At the r²SCAN level, Hf2CuGa3 (#8) shows a Fermi-level DOS including spin-orbit effects of 0.34 per eV per atom.
According to r²SCAN, NpOSe (#129) has a Fermi-level DOS including spin-orbit effects of 0.05 per eV per atom.
According to r2SCAN+rVV10, C6H12Cl2MnN4O2 (P21/c) has a mean local plus induced spin moment per Mn atom of 5 μB.
According to r²SCAN, Ba2SrPd4Sn3 (P-4m2) has a barium 5p occupation number per atom of 6.0, a normalized first moment of the occupied Ba 5p projected density of states about E_F of -13.76 eV, a palladium 4d occupation number per atom of 9.5, a normalized first moment of the occupied Pd 4d projected density of states about E_F of -2.95 eV, a tin 5s occupation number per atom of 1.6 and a normalized first moment of the occupied Sn 5s projected density of states about E_F of -7.33 eV.
According to r2SCAN+rVV10, C7H14INaO6 (#20) has a G-modulus of 4.6 GPa, a Young's modulus of 12.4 GPa, a Poisson ratio (ν) of 0.34, a ρ_calc of 1.94 g cm⁻³, a B of 11.3 GPa and an A^U of 2.0.
At the r²SCAN level, La2HfO5 (#15) shows an atomic volume of 15.2 Å³ per atom.
At the r²SCAN level, AgZn4Ga (#216) shows a principal component of the electric field gradient at the silver site of 0.00 ×10²¹ V/m², a principal component of the electric field gradient at the zinc site of -4.02 ×10²¹ V/m², an EFG asymmetry (Zn) of 0.00, an absolute value of the nuclear quadrupole coupling constant of zinc of 11.9 MHz, a highest pure quadrupole resonance frequency of zinc of 3.56 MHz and a principal component of the electric field gradient at the gallium site of 0.00 ×10²¹ V/m².
According to r2SCAN + SOC, GaAl2Te3 (#12) has a spin splitting ΔE_VB of 0.00 meV, a valence-band spin-splitting coefficient α of 0.00 eV Å, a spin splitting of the conduction band of 0.00 meV and a conduction-band spin-splitting coefficient α of 0.00 eV Å.
According to HSE, Ac2NBr3 (#72) has a calculated E_g (direct) of 4.22 eV, a calculated band gap including spin-orbit coupling of 4.16 eV and a calculated SOC-corrected minimum direct gap of 4.16 eV.
At the r2SCAN+rVV10 shifted to the HSE06 gap level, Tb(NO3)3 (#14) shows a long-wavelength index of refraction of 1.70, an optical permittivity ε_opt of 2.88, a n at 589 nm of 1.72, a Δn(λ → ∞) of 0.123, a Δn(589 nm) of 0.131 and an Abbe number of 39.
According to r²SCAN, Ac2(CN2)Se2 (#12) has a nitrogen 2p occupation number per atom of 3.8, an occupied N 2p band center relative to the valence band maximum of -3.62 eV, a selenium 4p occupation number per atom of 4.5 and an occupied Se 4p band center relative to the valence band maximum of -1.00 eV.
According to r²SCAN, RbSmMo2O8 (Pbcn) has a principal component of the electric field gradient at the rubidium site of 3.34 ×10²¹ V/m², an EFG asymmetry (Rb) of 0.57, an absolute value of the nuclear quadrupole coupling constant of rubidium of 10.8 MHz, a highest pure quadrupole resonance frequency of rubidium of 5.67 MHz, a principal component of the electric field gradient at the molybdenum site of -8.37 ×10²¹ V/m² and an EFG asymmetry (Mo) of 0.32.
According to HSE, Rb2Pt3NpO12 (#166) has a calculated band gap in one spin channel of 2.18 eV.
At the r²SCAN level, TaNbNiPt (P4mm) shows an interband contribution to ε_2 at 3 eV of 21 and an interband contribution to ε_2 at 5 eV of 13.
At the r²SCAN level, HoMoC2 (#62) shows a small-sphere absorption in water over the 400–700 nm range of 14 μm²/μm³ and a small-sphere absorption in water over the 700–1350 nm range of 5.8 μm²/μm³.
At the r²SCAN level, Ca2Sc3Sn4 (#14) shows an elastic constant C11 of 104 GPa, an elastic constant C12 of 43.9 GPa, an elastic constant C13 of 34.4 GPa, an elastic constant C22 of 99.9 GPa, an elastic constant C23 of 32.7 GPa and an elastic constant C33 of 113 GPa.